Calculated properties

Within DFT (r2SCAN), an O atom (bonded to 2 In and 1 Ga; 3.99 Å from the defect) at interstitial H (charge +1; as a hydroxyl; nearest metals Ga at 2.5 Å, Ga at 2.5 Å, In at 2.8 Å, In at 2.8 Å and Ga at 3.2 Å) in InGaZnO4 in the amorphous state (remark: such values missed their lab check; a learned potential made the glass; includes a lasting rearrangement of the glass) is found to have an oxygen-17 quadrupolar coupling C_Q of 5.28 MHz and an EFG tensor asymmetry of 0.36. Within hybrid DFT (HSE06), the W–Al complex (W_Hf–Al_Zr) in HfZrO4 (Pc, No. 7) (polar orthorhombic phase, Hf and Zr in alternate (001) planes, charge 0, spin 1/2, about C1 symmetry, nucleus: Al with 5 O at 1.81 to 2.06 Å, part of the defect, 3.86 Å from the atom with the most spin) (remark: the isotropic part lacks core polarization) is found to have an isotropic component of the aluminum-27 hyperfine interaction of 0.20 MHz and a ²⁷Al anisotropic hyperfine constant b (A∥ = a + 2b) of 0.34 MHz. Within PBEsol ΔSCF on r2SCAN+rVV10 geometries, an N atom (in C4H12HfN2; bonded to 2 C and Hf) of the adsorbed product of the step Hf(NMe2)3* → Hf(NMe2)2* + NMe2* (earlier: Hf(NMe2)4 dissociates at its bond to NMe2) on bare (100) face of TiN (coverage 0.86 per nm²) (remark: its lab check passed, but had no case like this; the program warned about the relaxation's electronic state; the product may have lower forms; the hole is probably overscreened in this small cell) is found to have a N 1s core-level binding energy (CLBE, Fermi-level reference, aligned to one measured peak) of 398.57 eV and a binding energy offset of the nitrogen 1s photoemission peak from the substrate's own peak of 1.13 eV. Within PBEsol on HSE06 geometries, Ca at the Si position (Ca_Si) in 4H-SiC (4H polytype, charge 0, spin 1, on the quasi-cubic site of Si, about Cs symmetry, nucleus: C with 3 Si at 1.84 to 1.86 Å and 1 Ca at 2.24 Å, with the most spin, mean of 2 alike) is found to have a ¹³C isotropic hyperfine parameter a_iso of 19.8 MHz, a dipolar part of the ¹³C hyperfine interaction, (A∥ − A_iso)/2 of 21.6 MHz and an integrated spin magnetization in the atom's Voronoi volume of 0.459 electrons. Within PBE0-D4//rev-vdW-DF2, gaseous CuC8H17N2 in the saturated vapor over solid Cu2(iPr-amd)2 (molecular crystal, space group C2/c, 4 formula units per primitive cell) (remark: the same calculation in rev-vdW-DF2 missed its lab check on differences between like compounds; melting and decomposition are ignored; this method overstates metal-organics' vapor pressures, on average over tenfold; a very soft mode may overstate the entropy and pressure) is found to have a mole fraction in the saturated vapor at a total pressure of 1 Torr of 1.8e-19. gaseous SbH2(NiPr2) (name: (diisopropylamido)dihydridoantimony) was studied in binary-encounter-Bethe (BEB) theory on Hartree-Fock orbitals with an ωB97M-V threshold (remark: not checked against measurements), where its electron energy at the ionization cross section maximum equals 71 eV. Within HSE06 + one-dimensional multiphonon theory, Cd at the Ti position (Cd_Ti) in antiferrodistortive SrTiO3 (net spin 1 μB at charge +1 and 0 μB at charge 0, in a metastable form at charge 0) (remark: depends on the cell's size; may include a distortion of the host itself; other routes probably dominate; such values missed their lab check badly, and real capture can be far faster) is found to have a direct multiphonon-emission cross section for conduction-band electron capture at room temperature, q = +1 of 4.3e-19 cm², a direct multiphonon-emission cross section for conduction-band electron capture at 150 K, q = +1 of 8.9e-20 cm², a direct multiphonon-emission cross section for conduction-band electron capture at 450 K, q = +1 of 1.6e-18 cm², an electron trapping coefficient at room temperature via direct multiphonon emission, trap charge state +1 prior to capture of 4.9e-12 cm³/s and an E_σ for electron capture near 300 K, initial charge state q = +1 of 0.08 eV. The N–Ge complex (N_O–Ge_Y) in cubic Y2O3 (Ia-3, No. 206) (charge -1, spin 1/2, on the Y site with 6 O at a mean 2.28 Å, about C1 symmetry, nucleus: Y with 5 O at 2.24 to 2.35 Å and 1 N at 2.30 Å, 3.64 Å from the atom with the most spin) was studied in hybrid DFT (HSE06) (remark: this charge is never the stable one), where its integrated spin magnetization in the atom's Voronoi volume equals 0.017 electrons, its s contribution to the site's PAW-sphere spin magnetisation equals 0.003 electrons, its p-orbital spin population in the atom's PAW sphere equals 0.007 electrons, its atomic d spin population ρ_d (PAW sphere) equals 0.018 electrons and its f-electron spin density integrated over the atomic PAW sphere equals 0.001 electrons. The reaction In(CH3)3(g) + H* → In(CH3)2* + CH4(g) (exchange with a surface group; the molecule's C atom bonds to the surface group's H atom, and the rest of the molecule stays on the surface) at a surface P atom on H-covered 2×2 InP(001) surface (one H on each dimer, 1.39 nm² cell) was studied in HSE06-D3(BJ)//r2SCAN+rVV10 (remark: not checked against measurements), where its surface reaction barrier from the adsorbed reactant, E_act equals 0.90 eV, its E_TS relative to separated reactants equals -0.27 eV and its energy barrier of the reverse surface reaction, from adsorbed products equals 1.80 eV. Within LAK + Landauer transport, the Σ73 (11 -3 4)[11-2] symmetric tilt grain boundary in bcc Ta (remark: the same calculation in r2SCAN missed its lab check; may include another fault beside the boundary; a lower structure may exist; may depend on the cell's size) is found to have a resistance–area product (RA) of 1.06 fΩ m², a ⟨R⟩, average electron reflection probability of 63.8 % and an area-normalized Landauer conductance of 0.6021 ×10¹⁵ S/m². Within rev-vdW-DF2, the band of the umbrella of CH3 bonded to Al (one mode per cell) at the reacting site after the step AlHMe2 → AlMe2* + H* on clean Mo(110) (1.1 nm² cell) (remark: not checked against measurements; the product may have lower forms) is found to have a per-cell infrared absorption intensity for light polarized normal to the surface of 2.1 km/mol. A Ga atom (with a share of the trapped electrons; neighbours O at 1.84, 1.90 and 2.18 Å; H at 1.84 Å; nearest metal Ga at 2.38 Å; 1.49 Å from the defect) at an O vacancy holding one H (charge -1; as H on metal; the missing O was bonded to 2 Ga and 1 Zn; nearest metals Ga at 1.5 Å, Ga at 1.7 Å, Zn at 2.3 Å, Ga at 3.2 Å and Ga at 3.3 Å) in amorphous InGaZnO_x (In/Ga/Zn molar ratio 1/3/2) was studied in HSE06 ΔSCF on r2SCAN geometries (remark: not checked against measurements; a learned potential made the glass; metals trap two of the electrons, and in HSE06 such forms are almost never as stable as charge +1; without the cell's charged background, about 0.2 eV higher per unit of positive charge), where its ΔBE(Ga 2p) relative to the Ga mean in the defect-free film equals -0.59 eV. Within r2SCAN+rVV10, the reaction La-O + H2 → La-H + H-O of one molecule with one La-O bond in LaAlO3 in the amorphous state (at one 2.79 Å bond picked for a low transition state, with the attacked La bonded to 6 O, and the leaving O to 4 La at angles of 87°, 127° and 130° to the bond, in the product) (remark: a learned potential made the glass; other bonds change too; the attacked bond doesn't fully break) is found to have a Bader charge on the attacked La atom of 2.11 e, a net Bader charge on the departing O of -1.37 e, a Bader charge on the attacking H atom of the molecule of -0.69 e and an AIM charge on the hydrogen atom being transferred of 0.57 e. Within DFT (r2SCAN), a Ga atom (bonded to 5 O; to 4 O without the defect; 3.55 Å from the defect) at an O vacancy holding two H (charge 0; as two H on metals; the missing O was bonded to 2 Ga and 1 Zn; nearest metals Ga at 2.0 Å, Zn at 2.0 Å, Ga at 2.3 Å, Ga at 3.2 Å and Ga at 3.2 Å) in amorphous gallium zinc oxide with an atomic Ga:Zn ratio of 2:1 (remark: not checked against measurements; a learned potential made the glass; with the core hole its sign may differ) is found to have an initial-state ΔBE(Ga 1s) vs. the Ga mean in the defect-free film of 0.27 eV and an initial-state ΔBE(Ga 1s) vs. the same atom without the defect of 0.67 eV. HfO2:Nd (Pca2₁, 6.25% cation-site substitution, 1.56% of O sites vacant for charge balance) ((001) film at 0% biaxial strain, one quasi-random Hf30Nd2O63 cell, lowest unconstrained path found for polarization reversal in 32 formula units) was studied in HSE06 on r2SCAN+rVV10 geometries (remark: 4f levels left out), where its calculated VBM–CBM gap (at the transition state) equals 5.05 eV. The densely packed step exposing a triangular microfacet (step B) on the (111) facet of Ni (Fm-3m, No. 225) (unreconstructed, one layer high, from the vicinal (221) surface with terraces 7.1 Å wide, for the Ni atom with 7 neighbours within 2.94 Å) was studied in DFT-PBEsol, where its displacement u_⊥ from the bulk lattice site (normal to the vicinal plane, positive outwards) equals -0.12 Å, its mean bond-length relaxation (d − d_bulk)/d_bulk equals -1.9 %, its mean energy of the filled d states (E_F set to zero) equals -1.69 eV and its atomic moment μ_at equals 0.74 Bohr magnetons. Within rev-vdW-DF2//r2SCAN+rVV10, the reaction InCl3(g) → InCl2* + Cl* (dissociative adsorption) at the two atoms of one dimer (bare Si and bare Si) on otherwise Cl-covered Si(001)-2×1 (2.36 nm² cell) (remark: not checked against measurements) is found to have an energy of the product relative to the separated reactants of -2.67 eV. missing O atom with N added, near the boundary of amorphous Al2O3 on amorphous InGa3Zn2O8 (0.7 Å into the amorphous Al2O3 from interface 1) was studied in hybrid DFT (HSE06) (remark: one site in one model; a lower state of another sort isn't counted; a lower structure may be missing; includes a wider rearrangement of the stack; not checked against measurements), where its E_b(N) at constant q = +2 (vs. free N atom, E_b > 0 means bound) equals 1.24 eV. Within hybrid DFT (HSE06), C on Si's site with added H near the interface of nitrided SiO2 on the polar faces of 4H-SiC (0.7 Å into the 4H-SiC from interface 1, the Si face, (0001), of 4H-SiC against nitrided SiO2) (remark: one site in one model; one charge is only metastable; the passivant doesn't stay bonded at the defect; its depth differs with its charge; this method missed its lab check) is found to have a position of the +3/+2 charge transition level relative to the valence-band maximum of 4H-SiC of -0.68 eV, a position of the +3/+1 charge transition level relative to the valence-band maximum of 4H-SiC of -0.83 eV and a position of the +2/+1 charge transition level relative to the valence-band maximum of 4H-SiC of -0.98 eV. An O atom (bonded to 2 Si at 1.75 Å and 1 Hf at 2.19 Å; 4.4 Å from the defect's centre; 0.3 Å into the amorphous SiO2 from the interface) at an O vacancy (charge +2; 1.9 Å into the amorphous SiO2 from the interface) in a stack of monoclinic HfO2(001) film on an amorphous SiO2 substrate was studied in r2SCAN ΔSCF on HSE06 geometries (remark: atoms' shifts narrowly missed their lab check; one small model of the interface; includes a wider rearrangement of the stack), where its O 1s BE shift vs. the same atom without the defect equals 2.12 eV. Ni(CO)/NiSi2(111) (Si-terminated, Si precoverage 10.4 nm⁻²) (1.15 nm² cell) was studied in rev-vdW-DF2, where its net QTAIM charge on the adsorbate equals -0.20 e, its work function change upon adsorption, ΔΦ equals 0.08 eV and its highest harmonic vibrational frequency of the adsorbate equals 1985 cm^-1. Within r2SCAN+rVV10, one B guest atom on free-standing monolayer 1H-WSe2 with a top-and-bottom pair of V_Se (closest possible) (remark: r2SCAN+rVV10 missed the one such barrier measured; bonds of the sheet break open) is found to have an E_TS for permeation (relative to the free atom) of -5.28 eV and a transition-state energy for passing through, relative to an adatom on the pristine sheet of -3.23 eV. An O atom (of a hydroxyl; neighbours Ga at 1.84 Å (which has 4 O), Zn at 2.08 Å (4 O); H at 0.981 Å; 0.98 Å from the defect) at interstitial H (charge +1; as a hydroxyl; nearest metals Ga at 2.4 Å, Zn at 2.5 Å, Ga at 3.0 Å, Ga at 3.1 Å and Ga at 3.2 Å) in amorphous gallium zinc oxide with an atomic Ga:Zn ratio of 5:1 was studied in DFT (r2SCAN) (remark: such values missed their lab check; a learned potential made the glass), where its oxygen-17 quadrupolar coupling C_Q equals -5.96 MHz and its EFG tensor asymmetry equals 0.65. Within LDA on r2SCAN+rVV10 geometries, the 10-cation-layer α-Ga2O3(10-10) slab (corundum, R-3c) in vacuum (indexed on a 5.0 × 5.0 × 13.4 Å cell, with 3 H2O taken up on each face per 67 Å² cell) (remark: not checked against measurements; sensitive to the arrangement of H) is found to have an absolute electrostatic potential energy difference between the vacuum regions on either side of the slab of 0.00 eV. a vacuum-separated Hf0.5Zr0.5O2 (100) slab containing 6 cation planes and constructed from the non-centrosymmetric orthorhombic structure (space group Pca2_1) (polar axis c, Hf and Zr in alternate planes, 1×2 cell, bare, doped with 1 Ca for Hf and 1 O vacancy per 51 Å² cell, dopants in the outermost cation layer at the face with the lower vacuum level before doping) was studied in LDA on r2SCAN+rVV10 geometries (remark: not checked against measurements), where its solution energy per Ca, taking up rock-salt CaO and giving off monoclinic HfO2 equals -0.469 eV per Ca and its ΔE_vac(doped) − ΔE_vac(undoped), both taken as the originally higher-E_vac face minus the originally lower one equals 0.67 eV. Within RPBE//rev-vdW-DF2, RuCl4 adsorbed on Ru/Si-terminated CsCl-type RuSi(110) precovered with 4.1 N(CH3)2 per nm² (0.97 nm² cell) (remark: the same calculation in rev-vdW-DF2 missed its lab check on clean surfaces; the surface itself rearranges; the layer rearranges into a higher form than its reference, and a lower one may exist; an adsorbed state may be short-lived) is found to have a ΔE_ads (negative for stable adsorption) of 1.58 eV and an adsorption energy penalty vs. the clean surface (positive = weaker binding) of 3.92 eV. Within LAK on r2SCAN geometries, a Ga atom (with a share of the trapped electrons; neighbours O at 1.86, 1.92 and 1.96 Å; nearest metal Zn at 2.44 Å; 3.38 Å from the defect) at interstitial H (charge -1; as a hydroxyl; nearest metals Zn at 2.2 Å, Zn at 2.3 Å, Ga at 2.4 Å, Ga at 2.5 Å and Zn at 2.6 Å) in amorphous gallium zinc oxide with an atomic Ga:Zn ratio of 1:1 (remark: such values missed their lab check; a learned potential made the glass; metals trap two of the electrons; includes a lasting rearrangement of the glass) is found to have a C_Q(⁷¹Ga) of -27.4 MHz and an EFG tensor asymmetry of 0.21. Within r2SCAN+rVV10, a surface Al atom (bonded to 3 N, and to O of the adsorbate; level with the adsorbate-free surface's top heavy atom) beside intact adsorbed N2O on bare (10-10) face of AlN (coverage 1.08 per nm²) is found to have a shortest Al–N bond length of 1.86 Å, a d_max(Al–N) of 1.90 Å and an Al–O(ads) bond length of 1.80 Å. Within r2SCAN+rVV10, perovskite CaTiO3 with 4 Bi for Ca and 4 Sc for Ti in 8 formula units (one quasi-random cell, stress-free, space group Cc, pseudocubic axes a ≤ b ≤ c) (remark: not checked against measurements) is found to have an a-axis lattice constant of 3.941 Å, a lattice constant b of 3.941 Å, a length of lattice vector c of 3.958 Å and a V_f.u. of 61.46 Å³. Within HSE06 ΔSCF on r2SCAN geometries, an O atom (neighbours Zn at 1.95 Å (which has 4 O), Zn at 1.97 Å (4 O), Zn at 2.14 Å (4 O), In at 2.19 Å (5 O); 2.58 Å from the defect) at interstitial H (charge -1; as H on metal; nearest metals Zn at 1.7 Å, Zn at 1.8 Å, Zn at 2.4 Å, Zn at 3.0 Å and Zn at 3.3 Å) in amorphous indium zinc oxide with an atomic In:Zn ratio of 1:3 (remark: not checked against measurements; a learned potential made the glass; it may ionize in a larger cell; usually not the lowest form at this charge; without the cell's charged background, about 0.2 eV higher per unit of positive charge) is found to have a ΔBE(O 1s) relative to the O mean in the defect-free film of -0.68 eV. the reaction Ru(acac)3* → Ru(CH3C(O)CHC(CH2)O)(acac)2* + H* on Ru(0001) precovered with 3.1 C2H5 per nm² (1.59 nm² cell, acac: acetylacetonate) was studied in harmonic transition-state theory on RPBE//rev-vdW-DF2 (remark: may be too fast, as any rise to the separated fragments isn't counted; the reactant is unbound in this method, so this means little), where its log10 of the forward rate constant in s⁻¹ at 200 °C equals 7.3, its log10 of the forward rate constant in s⁻¹ at 300 °C equals 8.3 and its log10 of the forward rate constant in s⁻¹ at 400 °C equals 9.0. the reaction CHCHCHCHCH* → CHCHCHCH* + CH* on Al-terminated Ni2Al3(10-11) was studied in harmonic transition-state theory on RPBE//rev-vdW-DF2, where its log10 of the forward rate constant in s⁻¹ at 200 °C equals 5.7, its log10 of the forward rate constant in s⁻¹ at 300 °C equals 7.1, its log10 of the forward rate constant in s⁻¹ at 400 °C equals 8.1 and its common logarithm of the rate constant of the back reaction in s⁻¹ per site, at 300 °C and unit coverages equals 0.1.